Compound, System, Functional, Remark, "log10 of the net rate per site in s⁻¹ at 150 °C, for this reaction in the absence of competing ones", "log10 of the net rate per site in s⁻¹ at 250 °C, for this reaction in the absence of competing ones", "log10 of the net rate per site in s⁻¹ at 350 °C, for this reaction in the absence of competing ones"
bare (110) face of molybdenum, "reaction Mo(CO)6 → Mo(CO)5* + CO* at a full inhibitor layer of trimethoxy(phenyl)silane (bound by SiPh(OMe)3 → SiC9H13O3* + ½ H2; 1.3 per nm²), less one molecule per cell,, 1.54 nm² supercell, gas pressure 10 Pa", transition-state theory on optB88-vdW//r2SCAN+rVV10, "not checked against measurements; from a constrained structure, not a true saddle; with estimated vibrations", 4.2, 4.2, 4.1
methylated amorphous SiO2 with 2.8 Si-CH3/nm² and 1.4 OH/nm² (model of SiOCH), "reaction O-H* + Ir(acac)3 → O-Ir(acac)2* + Hacac (Ir(acac)3 = tris(acetylacetonato)iridium) at a full inhibitor layer of (dimethylamino)trimethylsilane (bound by SiMe3(NMe2) + H* → SiC3H9* + C2H7N; 0.7 per nm²), 1.45 nm² supercell, gas pressure 10 Pa", transition-state theory on rev-vdW-DF2//r2SCAN+rVV10, "not checked against measurements; crowded by its periodic images; one patch of a glass that a learned potential made; the product can fall back, so it assumes a further step that takes 1 s; the slab may have a lower form; with estimated vibrations", -27.6, -22.4, -18.9